When GeMoSi2Ti4 (Cmmm, No. 65) is calculated with LDA, the density of states within about 0.4 eV of the Fermi energy is 0.746 states/eV per atom.